Simulation summary

HISS+SOC predicts that the Au2CsF7(001) surface in C2/c, monoclinic (12.6 Å film) (remark: doubtful: it includes the strain energy of another functional's geometry) has a specific surface energy of 0.1 J/m2.